* SiH<sub>2</sub>CH<sub>3</sub>–H bond-breaking step SiH<sub>3</sub>CH<sub>3</sub>* → SiH<sub>2</sub>CH<sub>3</sub>* + H* on Si-terminated t-MoSi<sub>2</sub>(112) with 2.4 (CH<sub>3</sub>)<sub>3</sub>CN nm⁻² preadsorbed, supercell area of 1.65 nm²: optB88-vdW//rev-vdW-DF2 (remark: not checked against measurements) reaction energy (each species adsorbed separately) -0.59 eV
* reaction Cu(dmap)2* → Cu(CH3N(CH3)CH2C(CH3)O)(dmap)* + H* on Al/Cu-terminated η2-CuAl(001) (axes b < c < a), dmap: 1-dimethylamino-2-propoxide: optB88-vdW//rev-vdW-DF2 (remark: this method puts whole depositions too far uphill) reaction energy (each species adsorbed separately) 0.63 eV